First-principles data

formula; symmetry; system; theory; remark; result
gaseous Mg(OMe)2; -; name: dimethoxomagnesium; binary-encounter-Bethe (BEB) theory on Hartree-Fock orbitals with an ωB97M-V threshold; not checked against measurements; "total electron-impact ionization cross section at 70 eV 11.7 Å²; total electron-impact ionization cross section at 100 eV 11.6 Å²; total electron-impact ionization cross section at 200 eV 9.36 Å²; total electron-impact ionization cross section at 500 eV 5.58 Å²; total electron-impact ionization cross section at 1000 eV 3.40 Å²"
amorphous SiO2 with 4.1 OH per nm²; -; "reaction [C5H13O2Si]* + Ru(chd)(CO)3 → [C5H13O2Si]Ru(chd)(CO)2* + CO (Ru(chd)(CO)3 = tricarbonyl(1,3-cyclohexadiene)ruthenium) at a full inhibitor layer of trimethoxy(propyl)silane (bound by Si(nPr)(OMe)3 + H* → SiC5H13O2* + CH4O; 2.8 per nm²), 1.45 nm² cell, gas at 10 Pa"; transition-state theory on ωB97M-V//r2SCAN+rVV10; "not checked against measurements; an unconfirmed saddle; one patch of a glass that a learned potential made; the slab has a lower form; with estimated vibrations"; "log10 of the net rate per site in s⁻¹, ignoring competing reactions (150 °C) -14.6; log10 of the net rate per site in s⁻¹, ignoring competing reactions (250 °C) -11.8; log10 of the net rate per site in s⁻¹, ignoring competing reactions (350 °C) -10.0"
O(ads) on the Ir (111) facet; -; 10.3 O/nm² adlayer (6 per cell), weakest-bound atom in its most stable position, in the presence of the other adatoms; rev-vdW-DF2; -; "height of O above the clean surface's top atoms 1.35 Å; distance from O to the nearest Ir 2.06 Å; distance from O to the nearest other O of the layer 2.73 Å; Bader charge of O -0.68 e"
a-In–Ga–Zn–O with cation ratio In:Ga:Zn = 4:1:1; -; "In atom (bonded to 5 O; to 6 O without the defect; 2.67 Å from the defect) at an O vacancy holding one H (charge -1; as H on metal; the missing O was bonded to 2 In, 1 Ga and 1 Zn; nearest metals Zn at 1.8 Å, In at 1.8 Å, Zn at 2.5 Å, In at 2.7 Å and In at 3.5 Å)"; HSE06 on r2SCAN geometries; "such values missed their lab check, which had only other elements; a learned potential made the glass; it may ionize in a larger cell; metals trap two of the electrons, and in HSE06 such forms are almost never as stable as charge +1"; quadrupole coupling C_Q of ¹¹⁵In 216 MHz
amorphous TiO2 surface bearing 4.1 OH groups per nm²; -; reaction O-H* + MoO2Br2 → O-MoOBr2(OH)*, 1.46 nm² supercell, gas pressure 10 Pa; transition-state theory on ωB97M-V//r2SCAN+rVV10; "r2SCAN+rVV10 missed its lab check on sticking probabilities; a higher saddle may lie on the way; an unconfirmed saddle; from a constrained structure, not a true saddle; one patch of a glass that a learned potential made; the product can fall back, so it assumes a further step that takes 1 s; with estimated vibrations"; "log10 of the net rate per site in s⁻¹, ignoring competing reactions (150 °C) -1.2; log10 of the net rate per site in s⁻¹, ignoring competing reactions (250 °C) -3.1; log10 of the net rate per site in s⁻¹, ignoring competing reactions (350 °C) -4.9; log10 of the net rate per site in s⁻¹, ignoring competing reactions (450 °C) -6.2"
diamond cubic Si; Fd-3m; Ga on Si's site next to interstitial C, net spin 1 μB at charge 0 and 0 μB at charge -1, in a metastable form at charge 0; DD-r2SCAN; such barriers missed their lab check, and real ones can be far lower; "classical capture barrier from the configuration-coordinate curves (electron capture at charge 0) 0.37 eV; Marcus capture barrier (electron capture at charge 0) 0.34 eV; Marcus capture barrier (hole capture at charge -1) 0.79 eV"
the reaction WO(OH)* → WO2* + H* on Si-terminated tetragonal WSi2(112); -; -; harmonic transition-state theory on optB88-vdW//rev-vdW-DF2; "the same calculation in rev-vdW-DF2 missed its lab check on barriers; the surface itself rearranges"; log10 of the backward rate constant in s⁻¹ (300 °C, per site at unit coverages) 0.4
the reaction Al(CH3)3I* + ScI2* → Al(CH3)2I* + Sc(CH3)I2* on Al/Sc-terminated Al3Sc(111); -; -; optB88-vdW//rev-vdW-DF2; "the same calculation in rev-vdW-DF2 missed its lab check; an adsorbate has partly split; the saddle is only one stage's, and another may be higher; DFT didn't follow the whole path"; activation barrier from the separately adsorbed reactants 0.20 eV